First-principles data

Formula; Space group; Method; Wavenumber of the lowest-lying optical phonon at the Brillouin zone centre (negative if imaginary) [1/cm]; Threshold energy for strong absorption (10 per micrometer) [eV]; Reflectance R at λ = 589 nm [%]; Refractive index at a wavelength of 589 nm; Extinction coefficient k at 589 nm; Refractive index at a wavelength of 193 nm
HgMgTe₂; P3m1; PBEsol; 25.59; 1.944; 30.03; 3.329; 0.540; 1.308